SiHF2/Ir(100) | rev-vdW-DF2 | net atoms-in-molecules (AIM) charge of the adsorbate 0.39 e | change in work function due to adsorption of one adsorbate per 1.19 nm² 0.28 eV | highest harmonic vibrational frequency of the adsorbate 2154 cm^-1